{"formula": "reduced-density amorphous SiO2", "case": "one HCl molecule, passing through a ring of 8 Si and 8 O at one periodic cell's bottleneck, centred 2.35 Å from the nearest atom of the undisturbed structure, closest contact 1.83 Å between H of the gas and O of the glass", "xc": "transition-state theory on r²SCAN+rVV10", "remark": "not checked against measurements; the glass is a bond-switching model; may hold only below about 10^5 Pa; the top is approximate, as no saddle converged; uncertain by an order of magnitude or more; a real film may be far more permeable", "log10 P at 25 °C for that cell (dilute-gas permeability P in mol/(m·s·Pa))": -27.5}